First-principles data

When PdAgGa2 (space group No. 12) is calculated with r²SCAN, the mean atomic volume is 16.8 Å³/atom.
We ran r²SCAN on MnCoIr2 (space group No. 12) and found that its crystal density is 15.58 g/cc, its decomposition energy ΔEd (compound minus competing phases) is 84 meV per atom, its atomization energy per atom is 5.71 eV/atom and its DOS at the Fermi level is 0.83 per eV per atom.
When Ta2Co3Ge (space group No. 194) is calculated with r²SCAN, the formation energy from the elements is -0.23 eV/atom.
We ran r²SCAN on Mn2PN3 (space group No. 36) and found that its magnetization M is 0.00 Bohr magnetons per atom.
When Ca2Ru3O8 (space group No. 12) is calculated with r²SCAN, the incompressibility is 136 GPa.
When TiMnSi4 (space group No. 22) (double counting: fixed, bands: pbesol, kelvin: 600) is calculated with PBEsol+DMFT at 600 K with a fixed double counting, the magnetic-ion share of the DMFT DOS at the gap edge where that share is smaller (0 if gapless or if a wide band sets the gap) is 0.00 %.
When Ta3Pt4C (space group No. 166) is calculated with r²SCAN, the formation energy from the elements is -0.47 eV/atom.
We ran r²SCAN on Ta4Nb2Fe7H3 (space group R32) and found that its mean atomic volume is 12.3 Å³/atom.
When MnAs2O4 (space group P42/mbc) is calculated with r²SCAN, the incompressibility is 56 GPa.
We ran r²SCAN on La2MnIrN4 (space group Pnma) and found that its magnetization M is 0.00 Bohr magnetons per atom.
When magnesium tetraborate (space group No. 40) is calculated with HSE06, the calculated band gap is 9.15 eV.
When In2GeTe (space group No. 122) is calculated with r2SCAN+rVV10, the incompressibility is 45 GPa.